DFT results

At the r2SCAN + T-matrix and Boltzmann transport level, the point defect Ta_Si in 4H-carborundum (polytype 4H, cubic (k) Si site, charge state +1, N_def = 1E20 cm^-3, direction-averaged, carrier scattering of phonons omitted) (remark: this method missed its lab check on dopants that give free carriers; the defect's scattering is probably a little low) shows a phonon thermal conductivity at room temperature with defect-induced force-constant changes but no mass difference of 278 W/mK. At the PBEsol (partly with r2SCAN force constants) + T-matrix and Boltzmann transport level, the point defect Ti_Ga in beta-gallia (C2/m, No. 12) (octahedral Ga site, +1 charge state, free-carrier scattering neglected, directionally averaged) (remark: the same calculation in r2SCAN missed its lab check on dopants that give free carriers; the defect's scattering is probably a little low; the change in the bonds probably reaches beyond the atoms calculated) shows a kL (300 K, defect conc. 1e17 cm⁻³) of 17.0 W/mK, a 300 K lattice thermal conductivity at a defect density of 1E18 cm-3 of 17.0 W/mK, a lattice thermal conductivity at room temperature for a defect concentration of 1 × 10¹⁹ cm⁻³ of 16.9 W/mK, a lattice thermal conductivity at room temperature for a defect concentration of 1 × 10²⁰ cm⁻³ of 16.2 W/mK and a lattice thermal conductivity (LTC) with 1 × 10^21 defects/cm^3 at room temperature of 12.6 W/mK. At the r2SCAN + T-matrix and Boltzmann transport level, the point defect Cr_Al in w-aluminium nitride (orientation-averaged, defect charge +1, spin moment 2 μB, concentration 1·10²⁰ cm⁻³, neglecting scattering by free electrons and holes) (remark: this method missed its lab check on dopants that give free carriers; the defect's scattering is probably a little low; leaves out scattering by the defect's spin or reorientation) shows a phonon thermal conductivity at room temperature with defect-induced force-constant changes but no mass difference of 290 W/mK. At the PBEsol (partly with r2SCAN force constants) + T-matrix and Boltzmann transport level, a vacancy on O's site in ZnInGaO4 (R3m) (ordered model, (1 Ga + 3 In)-coordinated O site, charge +2, no free-carrier scattering, 1e20 defects/cm³) (remark: the same calculation in r2SCAN missed its lab check on dopants that give free carriers; the defect's scattering is probably a little low; the real, disordered material conducts heat much less well; a lower structure may have been missed; this charge state may not be the stable one) shows a 300 K lattice thermal conductivity k⊥c of 21.2 W/mK and a phonon thermal conductivity parallel to the c-axis at room temperature of 16.0 W/mK. At the PBEsol (partly with r2SCAN force constants) + T-matrix and Boltzmann transport level, the point defect C_Al in α-aluminium oxide (R-3c, No. 167) (q = +1, C displaced from the lattice site, without electron-phonon scattering, isotropic average) (remark: the same calculation in r2SCAN missed its lab check on dopants that give free carriers; the defect's scattering is probably a little low) shows a kL (300 K, defect conc. 1e17 cm⁻³) of 36.4 W/mK, a 300 K lattice thermal conductivity at a defect density of 1E18 cm-3 of 36.3 W/mK, a lattice thermal conductivity at room temperature for a defect concentration of 1 × 10¹⁹ cm⁻³ of 35.2 W/mK, a lattice thermal conductivity at room temperature for a defect concentration of 1 × 10²⁰ cm⁻³ of 28.1 W/mK and a lattice thermal conductivity (LTC) with 1 × 10^21 defects/cm^3 at room temperature of 14.9 W/mK. At the HSE06 (partly with r2SCAN force constants) + T-matrix and Boltzmann transport level, the point defect Zr_C in cubic diamond (carbon) (neutral charge state, defect density 1×10²⁰ cm⁻³) (remark: the same calculation in r2SCAN missed its lab check; from a small supercell, whose images affect the defect strongly) shows a lattice contribution to thermal conductivity at room temperature including boundary scattering with Lb = 20 nm of 59.6 W/mK, a lattice contribution to thermal conductivity at room temperature including boundary scattering with Lb = 100 nm of 147 W/mK and a lattice contribution to thermal conductivity at room temperature including boundary scattering with Lb = 1000 nm of 250 W/mK.